| crystal | system | method | remark | result |
|---|---|---|---|---|
| alpha-quartz O2Si | As_Si–F_O complex, charge state 0, C1 symmetry | RPBE at r2SCAN's lattice | - | length of the defect's F-Si bond 1.589 Å |
| Si(100)-(2×1), with one OH and one H on each dimer, and every OH on the same side of the row | F atom (bonded to Si of the surface; one of 2 alike) of reacted F2 (split into 2 × F (on Si)), coverage 0.85 per nm² | r2SCAN+rVV10 | other products may be lower | F–Si bond length to the surface 1.60 Å; height z (z = 0 at the top heavy atom of the adsorbate-free surface) 0.1 Å |